Computed values

According to r2SCAN, the barium gallium germanide Ba3Ga2Ge2 [Immm] has a crystallographic density D_x of 5.29 g/cm³, a formation energy ΔE_cp relative to the most competing phases of -18 meV/atom, an atomisation energy per atom of 3.47 eV per atom and a DOS(E_F) of 0.33 per eV per atom.
According to r2SCAN, Nb2WSi2 [P4/mbm] has a formation enthalpy of -0.53 eV per atom.
At the HSE06 level, MgHgS2 [P-4m2] shows a formation enthalpy of -0.91 eV per atom.
According to r2SCAN, the (031) surface of Er3Ni6Sn5 [Immm] (no spin) has a specific surface energy of 1.17 J/m^2.
At the r2SCAN level, SrLaMgTaO6 [Pc] shows a formation enthalpy of -3.40 eV per atom.
At the r2SCAN+rVV10 level, an Ag2CuAsS4(001) slab [I-4] shows a specific surface energy of 0.46 J/m^2.
At the derived from AMSET without the carriers' screening of phonons (r2SCAN's bands fitted to HSE06's, with spin-orbit coupling), and from the phonons' Boltzmann equation (r2SCAN) level, Sr2SeS [R-3m] shows a maximum p-type thermoelectric figure of merit at 600 K (κ_L scaled from 300 K) of 0.053.
At the r2SCAN+rVV10 level, the yttrium platinum silicide YPt2Si2 [I4/mmm] shows a crystallographic density D_x of 10.49 g/cm³, a formation energy ΔE_cp relative to the most competing phases of 71 meV/atom, an atomisation energy per atom of 6.34 eV per atom and a DOS(E_F) of 0.54 per eV per atom.